{"formula": "tetragonal RuNi4Al5", "sg": "P4/mmm, #123", "xc": "PBEsol", "remark": "without LO-TO splitting", "highest-frequency Γ mode without LO–TO splitting [cm⁻¹]": 384}
{"formula": "tetragonal Sr2Pd3InSn4", "sg": "P-4m2, #115", "case": "neutral interstitial In, cell size N_atoms = 30", "xc": "HSE06", "density of states within about 0.4 eV of the Fermi energy [states/eV per atom]": 0.305}
{"formula": "Cs2AuH5", "sg": "I4mm", "case": "(100) surface, 6.2 Å film", "xc": "WC", "EA [eV]": 1.16}
{"formula": "monoclinic In2Al4AsPSb4", "sg": "Cm, #8", "xc": "PBEsol", "cell volume per atom [Å3/atom]": 28.3}
{"formula": "tetragonal Cu2MnSiS4", "sg": "I-42m, #121", "case": "neutral Cu on the Si site, 32-atom cell, μi = μi(pure element)", "xc": "r²SCAN+rVV10", "ΔEf [eV]": 1.98}
{"formula": "K2GeF6", "sg": "P-3m1", "xc": "SevenNet-0 (machine-learned potential)", "bulk modulus K [GPa]": 26}
{"formula": "CaCr2O6", "sg": "C2/m", "case": "Sc substituting for Ca, 1 in 4", "xc": "mTASK", "calculated widest band gap in the vicinity of the Fermi level [eV]": 0.351, "calculated electronic gap between occupied and empty levels [eV]": 0.000}
{"formula": "tetragonal Rh2Zn", "sg": "I4/mmm, #139", "xc": "LDA (VWN)", "density of states within about 0.4 eV of the Fermi energy [states/eV per atom]": 1.157}